HSE06+BSE gives ilmenite-type LiNbO3 (R-3) a lowest direct exciton binding energy of 0.995 eV, an E_opt (first bright exciton) of 4.537 eV and a BSE refractive index at 589 nm of 2.215. In experiments on LiNbO3 (trigonal, R3c), the refractive index is 2.286 (at 633 nm).